DFT results

We ran PBE+D3(BJ) on a sheet of WSeS (P-3m1) (1 layer) (remark: doubtful) and found that its ionization potential is 5.02 eV.
When a two-dimensional structure of 1T-HfS2 (3-layer-thick film) is calculated with r2SCAN+rVV10, the ionization potential is 6.65 eV.
When the (10-10) facet of 2H-ZnSe (3.5 Å slab) is calculated with GGA-PBE, the ionization potential is 5.76 eV. In experiments on ZnSe (F-43m), the ionisation energy is 6.82 eV (vacuum-cleaved surface).
We ran PBE+D3 on the (001) facet of cubic RbBH4 (F-43m) (17.4 Å slab) and found that its ionization potential is 6.55 eV.
We ran GGA-PBEsol on the (010) facet of orthorhombic ZnGeN2 (16.0 Å slab) and found that its ionization potential is 6.04 eV.
We ran PBE+D3(BJ) on a sheet of GeC and found that its ionization potential is 4.84 eV.
We ran r²SCAN on the (010) facet of monoclinic Ga3In2As5 (Cm) (6.2 Å slab) and found that its ionization potential is 5.19 eV.
We ran r2SCAN+D3(BJ) on the (11-20) facet of trigonal Ga3PAs2 (P3m1) (5.9 Å slab) and found that its ionization potential is 5.38 eV.
When the (100) surface of SiO2 (I41/amd) (5.3 Å film) is calculated with HSE06@PBE, the ionization potential is 8.23 eV. In the lab, SiO2 (amorphous) shows an ionisation energy of 9.4 eV.
When the (010) facet of beta-V2Mn2O7 (C2/m) (8.5 Å slab) is calculated with LDA, the ionization potential is 5.03 eV. Experimentally, V2Mn2O7 (phase not stated) has an ionisation energy of 5.5 eV (film, UPS).
We ran PBE+D3(BJ) on a two-dimensional structure of orthorhombic Au2SO4 (Fddd) (4-layer-thick film) and found that its ionization potential is 5.66 eV.
We ran PBE+D4 on the (100) facet of orthorhombic GaIn2NAs2 (Imm2) (7.7 Å slab) and found that its ionization potential is 4.89 eV.